* the gas-phase reaction WOBr → WBr + O: a collision-limit estimate on ωB97M(2)//PBE0-D3(BJ) with Lindemann falloff (remark: not checked against measurements) upper bound on the rate constant as log10(k/s⁻¹), 300 °C, 100 Pa N2 -57.5
* Al(N(CH3)2)3Cl* on IrAl(110) with mixed Al/Ir termination: rev-vdW-DF2 (remark: this method missed its lab check) energy of formation from Al(s), CH4(g), NH3(g), HCl(g) and H2(g) 1.10 eV
* the aqueous cleavage of the Si-O bond of Si(CH2SiH3)(OH)2-OSiH3 (a cluster model of a low-k film or a silane's monolayer) by acid hydrolysis with H3O⁺, 3 further explicit waters, etchant at 1 mol/L, an alternative to the lowest path found, direct path with no adduct: ωB97M-V/C-PCM//B3LYP-D4 (remark: this method missed its lab check; probably too high, as the hydronium must stay beside the bond) Δ‡G at 25 °C (greatest increase from the reactants or any preceding local minimum) 101.7 kJ mol⁻¹
* bilayer of α-In2Se3-type In2S3 (fourfold side up) on α-In2Se3-type In2S3 (fourfold side down) sliding from AbBcA BaCcB to AbBcA CbAaC stacking, stacking written from the bottom layer up, anion sites capitalized: rev-vdW-DF2 (remark: not checked against measurements; a layer's own planes slip at some shifts, so it may keep its form only by symmetry; sensitive to the choice of valence shells) binding energy per area between adjacent layers 16.74 meV Å⁻², interlayer shear strength 388 MPa
* gaseous AsCl2(OtBu)⁻, doublet, anion of: (tert-butoxy)dichloroarsine: ωB97X-D3(BJ) zero-point energy E_ZP 3.484 eV
* gas-phase reaction ZnMe(SiCl3) → ZnMe + SiCl3: ωB97M(2)//PBE0-D3(BJ) bond dissociation enthalpy at 298 K 304.7 kJ mol⁻¹
* Nb(110) with a terrace F coverage of 3.3 nm⁻², etch step *NbOF + *F → NbOF2(g) (the Nb is an adatom, and takes F from the terrace), cell area 1.23 nm²: RPBE//r2SCAN+rVV10 (remark: not checked against measurements; a higher saddle may lie on the way; the open-shell product is less sure) overall barrier height with desorption, max(E_j − E_i) for state j after state i 2.94 eV
* clean 2×1-reconstructed Si(001) surface with one Sb atom at the nearest like surface site to which the reaction site is not bonded, reaction AsH3(g) → AsH2* + H* (dissociative adsorption) at the two atoms of one dimer (bare Si and bare Si), surface supercell of 2.36 nm²: r2SCAN+rVV10 ZPE(TS) − ZPE(adsorbed state) -0.08 eV, zero-point energy correction to the transition-state energy relative to the separated reactants -0.01 eV, ZPE contribution to the adsorption energy of the precursor state before reaction 0.07 eV, difference in zero-point energy between the product and the separated reactants (product minus reactants) 0.06 eV